{"compound": "Si diffusion within the Σ5 symmetric tilt grain boundary with (210) boundary plane and [001] tilt axis in fcc Cu", "method": "r2SCAN meta-GGA", "remark": "this method missed its lab check", "migration energy of the Si–vacancy pair on Cu sites along [001] [eV]": 0.65, "migration energy of the Si–vacancy pair on Cu sites along [1-20] [eV]": 0.72, "Em^[001] (Si interstitial/interstitialcy) [eV]": 0.66, "Em^[1-20] (Si interstitial/interstitialcy) [eV]": 1.16}